Simulation summary

Calculations on a lithium–boron defect pair (Li_i–B_Si) in alpha-quartz silicon dioxide [No. 154] (charge 0, C1 but nearly C2 symmetry, local vibrational mode: the 2nd highest of 4, mostly of atoms other than the defect's B, in a phonon gap) with HSE06 at r2SCAN's lattice (remark: its lab check passed, but had no case like this) yield a harmonic vibrational wavenumber of 976 cm-1.
With r2SCAN+rVV10, we obtain for a gain peak (mostly the umbrella of CH3 bonded to C) in the infrared difference spectrum (after less before, reacting groups only, field normal to the surface, 20 cm-1 line width) of the step Si-H* + Si(nPr)(OMe)3 → Si-Si(nPr)(OMe)2* + MeOH on Si(100)-(2×1), with one H on each dimer atom (1.2 nm² cell) (remark: the product may have lower forms) an ω_harm of 1390 cm-1.
With rev-vdW-DF2, we obtain for the band of the bend of NH bonded to two Si (the lower in wavenumber of 2 such; one mode per cell) at the reacting site before the step N-H* + SiMe2(NMe2)2 → N-SiMe2(NMe2)* + HNMe2 on NH2/NH-terminated β-Si3N4(0001) (6.0 NH2 nm⁻², 6.0 NH nm⁻²) (simulation cell of 1.5 nm²) (remark: such values missed their lab check in r2SCAN+rVV10; less sure, as it couples to atoms that were held) an ω_harm of 781 cm-1.
Calculations on the band of the Hf-O stretch of O bonded to two Hf (mixed with the skeletal bend at Hf bonded to two Cl and two O; one mode per cell) at the reacting site after the step O-H* + O-HfCl3* → (O)2HfCl2* + HCl (earlier: HfCl4 binds at O-H and loses Cl as HCl) on hydroxylated m-HfO2(-111) surface (OH coverage: 2.3 nm⁻² terminal, 2.3 nm⁻² bridging) (simulation cell of 1.3 nm²) with r2SCAN+rVV10 (remark: such values missed their lab check in r2SCAN+rVV10; the product may have lower forms; less sure, as it couples to atoms that were held) yield an ω_harm of 441 cm-1 and a harmonic wavenumber ν̃ of the deuterated analogue (D instead of H) of 441 cm-1.
With RPBE at r2SCAN's lattice, we obtain for Sc on Ga's site next to interstitial H in wurtzite GaN [P63mc] (charge +1, Cs symmetry, local vibrational mode: the 2nd highest of 5, a bend or wag of H across its bond to N) a harmonic vibrational wavenumber of 980 cm-1.